Simulation summary

- SrCaPb₂Ti₄O₁₂ (space group I4/mmm): PBEsol+U (remark: doubtful: it includes the strain energy of another functional's geometry) enthalpy of mixing ΔH_mix from the P4/mmm end members SrPbTi₂O₆ and CaPbTi₂O₆ 0.791 meV per atom